Within HSE06, Ruddlesden-Popper Sr2TiO4 in I4/mmm (+0.75% shear strain between [001] and [110]) is found to have a computed lowest direct bandgap of 3.676 eV.